First-principles data

Within GGA-PBEsol, CrTiP8 in C2 is found to have a volume of 15.5 Å³/atom.
KFr2I3 in P-3m1 (ordered, space group P-3m1, 17% unlike pairs) was studied in PET-MAD-S 1.6+D3(BJ) (machine-learned potential), where its volume equals 53.8 Å³/atom.
Within PET-MAD-S 1.6 (machine-learned potential), Zn2AgMgTe4 in Ama2 is found to have a volume of 30.4 Å³/atom.
Within r²SCAN, Sn2Pb2SeTe3 in C2/m is found to have a volume of 32.2 Å³/atom.
Within r²SCAN, Ag3Au2Y3 in P-62m is found to have a volume of 22.7 Å³/atom.
Within r2SCAN+rVV10, Co4CdIn3 in P4/mmm is found to have a volume of 14.4 Å³/atom.
Ni5Ti in Cmmm was studied in r²SCAN, where its volume equals 11.1 Å³/atom.
Pt3LaGe in P4mm was studied in PET-OMat-S (machine-learned potential), where its volume equals 19.7 Å³/atom.
InPt4La in Cmmm was studied in MS0, where its volume equals 19.0 Å³/atom.
Within GGA-PBEsol, V2NiCoAs4 in P-3m1 is found to have a volume of 14.2 Å³/atom.
Within r²SCAN, CdCsCO3F in P-6m2 is found to have a volume of 15.8 Å³/atom.
Zr6CN5 in C2/m (-1% uniaxial strain along [010]) was studied in GGA-PBEsol, where its volume equals 11.9 Å³/atom.
LaAg2BiO2Se2 in P4mm was studied in GGA-PBEsol, where its volume equals 18.8 Å³/atom.
Within r²SCAN, CdNi3 in I4/mmm is found to have a volume of 12.6 Å³/atom.
Within EAM (force field), Zr4NiCu in I422 is found to have a volume of 17.9 Å³/atom.
Within HSE, TiPdSi in Pnma is found to have a volume of 14.6 Å³/atom.
Within r2SCAN+rVV10, Ca2LiGa3Al4 in P-4m2 is found to have a volume of 19.7 Å³/atom.
Within PET-OMat-S+D3(BJ) (machine-learned potential), Te2Se in R3m (+2.4% (0001) biaxial strain) is found to have a volume of 30.4 Å³/atom.
Within r²SCAN, WVGe4 in C2/m (-0.8% (100) biaxial strain) is found to have a volume of 14.6 Å³/atom.
Within SevenNet-l3i5 (machine-learned potential), tricobalt phosphide in I-4 is found to have a volume of 10.8 Å³/atom.
Within PET-OMat-S (machine-learned potential), Cr8V3Ti in P-4m2 is found to have a volume of 12.8 Å³/atom.
MgLaLuO4 in Aem2 (at 2 GPa) was studied in SevenNet-l3i5+D3(BJ) (machine-learned potential), where its volume equals 12.6 Å³/atom.
Within r2SCAN+rVV10, Co3WSi5 in I-4m2 is found to have a volume of 13.1 Å³/atom.
ZrIn2Se3 in P21/m (+1.2% (010) biaxial strain) was studied in r2SCAN+rVV10, where its volume equals 27.7 Å³/atom.